Compound, Space group, System, Theory, Remark, Result
monoclinic ZrO₂, "P2₁/c, #14", "O-site S (S(O)), O site, CN = 3 (Zr), d_avg = 2.09 Å, M = 0 μB (q = 0), 1 μB (q = -1)", HISS, the host also self-traps holes; such values missed their lab check, PL band width W(0 K) for hole capture by the -1 state 0.54 eV
H interstitial in 5:1:3 (In:Ga:Zn) amorphous In-Ga-Zn oxide, -, -, HISS, "a learned potential made the glass; not checked against measurements; some of its traps are shallow in r2SCAN, and may ionise in a larger cell", "site-to-site standard deviation of the +1/-1 thermodynamic transition level 0.23 eV; site-to-site variation (standard deviation) of the +1/-1 level, after any energetically favorable hop at each charge 0.23 eV"
TiC, "Fm-3m, #225", "C-site Zn (Zn(C)), Δμ_i ≤ 0 and vacancy E_f ≥ 0 as the only bounds on the rich limits, no limits from other compounds", PBEsol on r²SCAN geometries, not checked against measurements, dissolution energy of Zn from bulk Zn (Ti-rich) 2.64 eV; dissolution energy of Zn from bulk Zn (C-rich) 3.31 eV
"BCl₃ on O-terminated TiN(111), with 1 ML O in the next-layer N sites and 1/3 of the O atoms capped by H", -, "intact molecule, surface coverage 1.08 nm^-2", vdW-DF2, not checked against measurements; an idealized termination, E_ad (negative values indicate attraction to the surface) -0.81 eV
InAs, F-43m, "in tension along [100], other stresses relaxed", RPBE, not checked against measurements, ε_eng at peak tensile stress 32.5 %
w-Al₀.₇₅Sc₀.₂₅N with 12.5% Ge and 4.17% compensating vacancies on the cation sublattice, -, "0 GPa, one Al₂₈Sc₁₂Ge₆N₄₈ quasirandom supercell, lowest of the unconstrained ferroelectric switching paths found, 48 formula units", LDA, not checked against measurements, ΔE_sw (switching barrier) 59.9 meV per formula unit
[Ru(OH)(H₂O)₅]2+ (solvent: water), -, "octahedral, S = 1/2", ωB97M-V/SMD//B3LYP-D4 with no outer waters, -, IAO-derived charge on the ruthenium atom 1.37 e; ⟨q_IAO⟩ of the H₂O ligands 0.21 e; intrinsic atomic orbital (IAO) charge of the hydroxo ligand -0.44 e; most positive IAO partial charge among the hydrogen atoms 0.451 e; integrated spin density on Ru 0.84
"I atom transfer from adsorbed SiBr₂I to the Si-terminated (112) surface of tetragonal WSi₂, leaving SiBr₂*", -, -, rev-vdW-DF2, -, "Si-I separation at the saddle point for the dissociating bond 3.03 Å; absolute value of the transition-state imaginary frequency, frozen slab 21 cm-1; net Bader charge of the adsorbate at the transition state -0.49 e; change in forward activation energy on including zero-point energy -0.02 eV"